Within LAK on r2SCAN geometries, an In atom (bonded to 6 O; 3.74 Å from the defect) at interstitial H (charge -1; as a hydroxyl; nearest metals Ga at 2.4 Å, Zn at 2.4 Å, Zn at 2.6 Å, Zn at 2.7 Å and Zn at 2.9 Å) in amorphous In-Ga-Zn oxide (In:Ga:Zn = 2:1:2) (remark: such values missed their lab check, which had only other elements; a learned potential made the glass; metals trap two of the electrons, and in HSE06 such forms are almost never as stable as charge +1; includes a lasting rearrangement of the glass) is found to have a ¹¹⁵In quadrupolar coupling constant C_Q of 237 MHz.
Within rev-vdW-DF2, gaseous Mo(C11H11)(allyl)(CO)2 (C11H11 has SMILES Cc1ccc(C)[c-]2cccc12) (from the crystal with space group P21/c, 4 formula units per primitive cell) is found to have a molecular dipole moment of 5.08 D and a ⟨Mo–C⟩ of 2.267 angstrom.